formula & case & functional & Wiberg bond order from Sr to the ligand's sulfuryl O & WBI_min(Sr–OH2) & largest Sr–O(water) Wiberg bond index \\
\hline
[Sr(SO4)(H2O)7]⁰(aq) & dodecahedral, singlet, ligand bound by 1 sulfuryl O; ligand, in any protonation state: sulfate & ωB97M-V/SMD//B3LYP-D4 with no outer waters & 0.05 & 0.04 & 0.06 \\